Simulation summary

At the r²SCAN ΔSCF on r²SCAN+rVV10 geometries level, a C atom (bonded to 3 H and Si; one of 3 alike) of intact adsorbed SiMe3(NMe2) on pristine copper (100) substrate (coverage 0.99 per nm²) (remark: not checked against measurements) shows an initial-state C 1s CLS (ref.: C bonded to 3 H and Si in gas-phase DMATMS, work function Φ of the adsorbate-free surface added) of 1.33 eV. At the r²SCAN ΔSCF on r²SCAN+rVV10 geometries level, a C atom (bonded to 3 H and O) of intact adsorbed MeOH on 4H-SiC slab with a bare (11-20) face (coverage 0.93 per nm²) (remark: at best metastable, as a reacted form is lower) shows a ΔBE_initial(C 1s) vs. substrate peak of 2.49 eV. At the r²SCAN ΔSCF on r²SCAN+rVV10 geometries level, a C atom (bonded to H, 2 C and Mo; C-C 1.39 to 1.42 Å, C-Mo 2.40 Å; one of 5 alike) of intact adsorbed Mo(C6H6)2 on pristine ruthenium (0001) substrate (coverage 0.99 per nm²) (remark: not checked against measurements; partly dissociated, with a bond stretched by over 18%; at best metastable, as a reacted form is lower) shows an initial-state part of the C 1s shift (relative to C bonded to H, 2 C and Mo in gaseous Mo(C6H6)2, after adding the adsorbate-free surface's work function) of 2.23 eV. At the r²SCAN ΔSCF on r²SCAN+rVV10 geometries level, a C atom (bonded to 3 H and Si; one of 2 alike) of intact adsorbed SiMe2(NMe2)2 on bare Al(111) (coverage 0.91 per nm²) (remark: not checked against measurements) shows an initial-state part of the C 1s shift (relative to C bonded to 3 H and Si in gaseous SiMe2(NMe2)2, after adding the adsorbate-free surface's work function) of 1.35 eV. At the r²SCAN ΔSCF on r²SCAN+rVV10 geometries level, a C atom (in C2H5; bonded to 2 H and C, and to O of the surface) of reacted AlEt3 (split into C4H10Al (on Cu and O) and C2H5O (with O from the slab, with no bond to the surface)) on Cu2O(111) (clean surface) (coverage 0.81 per nm²) (remark: not checked against measurements; another termination may be more stable; the surface is metastable, as it has a lower form; other products may be lower) shows a ΔE_IS(C 1s) relative to C bonded to 2 H, C and Al in gaseous AlEt3 of 3.41 eV. At the r²SCAN ΔSCF on r²SCAN+rVV10 geometries level, a C atom (in C6H6N; bonded to N and 2 C) of reacted aniline (split into C6H6N (on Si) and H (on N)) on adsorbate-free β-Si3N4(10-10) (coverage 0.76 per nm²) (remark: not checked against measurements; other products may be lower) shows an initial-state part of the C 1s shift (relative to C bonded to N and 2 C in gaseous aniline) of 2.59 eV. At the r²SCAN ΔSCF on r²SCAN+rVV10 geometries level, a C atom (in C4H9O2Sb; bonded to 2 H, O and C) of the adsorbed product of the step O-Sb(OEt)2* + H → O-Sb(OEt)(OCHMe)* + H2 (earlier: Sb(OEt)3 binds at O-H and loses OEt as EtOH) on hydroxylated α-cristobalite SiO2(101) (single silanols, 4.9 OH/nm²) (coverage 0.61 per nm²) (remark: not checked against measurements; the product may have lower forms) shows an initial-state part of the C 1s shift (relative to C bonded to 2 H, O and C in gaseous Sb(OEt)3) of 0.69 eV. According to r²SCAN ΔSCF on r²SCAN+rVV10 geometries, a C atom (in C10H24N3W; bonded to 3 H and C; one of 6 alike) of reacted W(NtBu)2(NMe2)2 (split into C10H24N3W (on Mo) and C2H6N (on Mo)) on pristine molybdenum (110) substrate (coverage 0.65 per nm²) (remark: not checked against measurements; other products may be lower) has an initial-state part of the C 1s shift (relative to C bonded to 3 H and C in gaseous W(NtBu)2(NMe2)2, after adding the adsorbate-free surface's work function) of 1.79 eV.